DFT results

- m-zirconia, Ti–vacancy complex (Ti$_{Zr}$–V$_{O}$), charge 0, spin 1, on the O site with 3 Zr at a mean 2.09 Å, about C1 symmetry, nucleus: Ti with 6 O at 2.04 to 2.28 Å, part of the defect and with the most spin: r²SCAN on HSE06 geometries (remark: not checked against measurements; the sign means little, as η is near 1) ⁴⁷Ti quadrupolar coupling constant 30.1 MHz
- clean Cu$_2$O(111) surface, C atom (bonded to 2 O and C) of intact adsorbed acetic acid, coverage = 0.81/nm2: r²SCAN on r²SCAN+rVV10 geometries (remark: another termination may be more stable; the surface is metastable, as it has a lower form; includes a rearrangement of the slab; less sure, as electrons probably drifted into a level that the hole pulls down) QTAIM charge of C in the presence of the core hole, including the hole's charge 0.40 e, ΔN$_{Bader}$ of the adsorbate (core-hole state minus ground state, overestimates charge transfer) 0.62